Simulation summary

Crystal	Symmetry	Functional	Result
LaMgGeH	P4/nmm, No. 129	r2SCAN	free-carrier plasma frequency 0.54 eV; root-mean-square Fermi velocity 3.00 ×10⁵ m/s; ρ0λ product 548 ×10⁻¹⁶ Ω m²
YIrSn3	I4mm	r2SCAN	free-carrier plasma frequency 3.13 eV; root-mean-square Fermi velocity 5.84 ×10⁵ m/s; ρ0λ product 30.7 ×10⁻¹⁶ Ω m²; lowest Drude plasma frequency 3.07 eV; maximum plasma energy ħω_p 3.26 eV; ρ0λ along the best axis 25.6 ×10⁻¹⁶ Ω m²
Y2Pd5Ga4	Fmmm	r2SCAN	free-carrier plasma frequency 3.70 eV; root-mean-square Fermi velocity 4.22 ×10⁵ m/s; ρ0λ product 16.5 ×10⁻¹⁶ Ω m²; lowest Drude plasma frequency 2.92 eV; maximum plasma energy ħω_p 4.81 eV; ρ0λ along the best axis 11.2 ×10⁻¹⁶ Ω m²
SrMg2Ir2	I4/mmm, No. 139	r2SCAN	free-carrier plasma frequency 1.32 eV; root-mean-square Fermi velocity 3.10 ×10⁵ m/s; ρ0λ product 102 ×10⁻¹⁶ Ω m²; lowest Drude plasma frequency 0.91 eV; maximum plasma energy ħω_p 1.89 eV; ρ0λ along the best axis 52.4 ×10⁻¹⁶ Ω m²
Ti2Ni9Cu	P4/mmm, No. 123	r2SCAN	free-carrier plasma frequency 3.02 eV; root-mean-square Fermi velocity 2.52 ×10⁵ m/s; ρ0λ product 15.8 ×10⁻¹⁶ Ω m²; lowest Drude plasma frequency 2.08 eV; maximum plasma energy ħω_p 3.40 eV; ρ0λ along the best axis 12.2 ×10⁻¹⁶ Ω m²
SrCaRh2Ge2	P4mm, No. 99	r2SCAN	free-carrier plasma frequency 3.56 eV; root-mean-square Fermi velocity 4.08 ×10⁵ m/s; ρ0λ product 16.8 ×10⁻¹⁶ Ω m²; lowest Drude plasma frequency 3.47 eV; maximum plasma energy ħω_p 3.74 eV; ρ0λ along the best axis 15.9 ×10⁻¹⁶ Ω m²
Y2Au6Al3	R-3c, No. 167	r2SCAN	free-carrier plasma frequency 2.90 eV; root-mean-square Fermi velocity 3.88 ×10⁵ m/s; ρ0λ product 25.6 ×10⁻¹⁶ Ω m²; lowest Drude plasma frequency 2.66 eV; maximum plasma energy ħω_p 3.33 eV; ρ0λ along the best axis 21.7 ×10⁻¹⁶ Ω m²
LaIrGe2	Cmcm, No. 63	r2SCAN	free-carrier plasma frequency 4.55 eV; root-mean-square Fermi velocity 6.14 ×10⁵ m/s; ρ0λ product 15.3 ×10⁻¹⁶ Ω m²; lowest Drude plasma frequency 2.35 eV; maximum plasma energy ħω_p 5.60 eV; ρ0λ along the best axis 10.2 ×10⁻¹⁶ Ω m²
La2Ir5B4	Fmmm, No. 69	r2SCAN	free-carrier plasma frequency 2.84 eV; root-mean-square Fermi velocity 4.08 ×10⁵ m/s; ρ0λ product 26.6 ×10⁻¹⁶ Ω m²; lowest Drude plasma frequency 1.74 eV; maximum plasma energy ħω_p 4.01 eV; ρ0λ along the best axis 15.0 ×10⁻¹⁶ Ω m²
Ni2Pd5Cu	I4/mmm	r2SCAN	free-carrier plasma frequency 4.41 eV; root-mean-square Fermi velocity 3.82 ×10⁵ m/s; ρ0λ product 10.7 ×10⁻¹⁶ Ω m²; lowest Drude plasma frequency 4.02 eV; maximum plasma energy ħω_p 5.09 eV; ρ0λ along the best axis 7.92 ×10⁻¹⁶ Ω m²
TiNi4Pt	F-43m, No. 216	r2SCAN	free-carrier plasma frequency 3.00 eV; root-mean-square Fermi velocity 2.45 ×10⁵ m/s; ρ0λ product 14.7 ×10⁻¹⁶ Ω m²; spin polarization P of the electric current -11 %
RhVSe4	Cm	r2SCAN+rVV10	free-carrier plasma frequency 0.95 eV; root-mean-square Fermi velocity 2.37 ×10⁵ m/s; ρ0λ product 138 ×10⁻¹⁶ Ω m²; lowest Drude plasma frequency 0.74 eV; maximum plasma energy ħω_p 1.15 eV; ρ0λ along the best axis 89.7 ×10⁻¹⁶ Ω m²